First-principles data

Compound & Symmetry & Method & Remark & Magnetization M [μ_B/atom] \\
\hline
SrCl$_{2}$·6H$_{2}$O & P321 & r²SCAN+rVV10 & - & 0.00 \\
Ti$_{3}$Mo$_{13}$ & C2/m & r²SCAN+rVV10 & - & 0.00 \\
Zr$_{4}$Co$_{7}$Si$_{6}$ & Im$\bar{3}$m & r²SCAN & - & 0.05 \\
Dy$_{2}$Rh$_{12}$As$_{7}$ & P$\bar{3}$ & r²SCAN & 4f moments left out & 0.00 \\
LiLa$_{2}$Ni$_{4}$Ge$_{3}$ & P$\bar{4}$m2 & r²SCAN & - & 0.00 \\
TbRhSb & Pnma & r²SCAN & 4f moments left out & 0.00 \\
Ba3La4O9 & R3 & r²SCAN0 & - & 0.00 \\
HgCdTeS & I2$_{1}$2$_{1}$2$_{1}$ & r²SCAN+rVV10 & - & 0.00 \\
YWN$_{3}$ & C2/c & r²SCAN & - & 0.00 \\
La$_{3}$SbO & Pm$\bar{3}$m & r²SCAN+rVV10 & - & 0.00 \\
BaAg$_{2}$SnSe$_{4}$ & Ama2 & r²SCAN & - & 0.00 \\
strontium metavanadate & Pbcn & r²SCAN & - & 0.00 \\
La2Ce2O7 & Fd-3m & r²SCAN & - & 0.00 \\
ScNi5 & P6/mmm & r²SCAN & - & 0.32 \\
Li$_{8}$TaO$_{6}$ & P$\bar{1}$ & r²SCAN & - & 0.00 \\
BaPdSi & P2$_{1}$3 & r²SCAN & - & 0.00 \\